{"compound": "Mn₂CoIn", "space_group": "Imm2", "system": "(001) facet", "method": "r2SCAN", "E_surf [J/m2]": 1.51}
{"compound": "Y3Ru", "space_group": "Pnma", "system": "(111) surface", "method": "r2SCAN", "work function φ [eV]": 2.88}
{"compound": "SiBCNH₃Cl₅", "space_group": "P2₁/m", "system": "(011) facet", "method": "r2SCAN", "valence band maximum below the vacuum level [eV]": 7.46}
{"compound": "TlCr₃S₅", "space_group": "C2/m", "method": "r2SCAN", "ρ_calc [g/cm3]": 5.00, "E_compound − E_competing phases [meV per atom]": -12, "E_coh [eV atom⁻¹]": 4.02}